Simulation summary

Task: estimate the rev-vdW-DF2 result for Mo substituting for Zr in free-standing monolayer 1T-ZrSe2 (remark: not checked against measurements).
Answer: formation energy when neutral (from bcc Mo and hcp Zr) 3.64 eV

Q: What does HSE06 ΔSCF on r2SCAN+rVV10 geometries give for a surface Zn atom (bonded to 3 O, and to O of the adsorbate; 1.0 Å below the adsorbate-free surface's top heavy atom) beside the adsorbed product of the step O-Mg(C5H5)* + H2O → O-Mg(OH)* + CpH (earlier: MgCp2 binds at O-H and loses Cp as CpH) on a-InGaZnO4 functionalized with OH at 6.9 groups/nm² (at a coverage of 0.86/nm²) (remark: its lab check passed, but had no case like this; one small patch, and a learned potential made the glass; the surface is metastable, as it has a lower form; the product may have lower forms)?
A: The binding energy offset of the zinc 2p3/2 photoemission peak from the substrate's own peak is -0.10 eV.